Simulation summary

With LAK on r2SCAN geometries, we obtain for an In atom (bonded to 5 O; 3.23 Å from the defect) at an O vacancy (charge +2; the missing O was bonded to 1 In, 1 Ga and 1 Zn; nearest metals Ga at 2.1 Å, In at 2.4 Å, Zn at 2.4 Å, Zn at 2.8 Å and In at 3.2 Å) in low-density a-InGaZnO4 model with ρ = 5.24 g·cm⁻³ (remark: such values missed their lab check, which had only other elements; a learned potential made the glass) a ¹¹⁵In nuclear quadrupole coupling constant (C_Q) of -197 MHz.
Calculations on an In atom (bonded to 5 O; 3.98 Å from the defect) at an O vacancy (charge +2; the missing O was bonded to 2 In, 1 Ga and 1 Zn; nearest metals Zn at 2.0 Å, In at 2.2 Å, Ga at 2.3 Å, In at 2.6 Å and Zn at 3.1 Å) in amorphous 4:2:3 indium-gallium-zinc oxide with LAK on r2SCAN geometries (remark: such values missed their lab check, which had only other elements; a learned potential made the glass) yield a ¹¹⁵In nuclear quadrupole coupling constant (C_Q) of -347 MHz.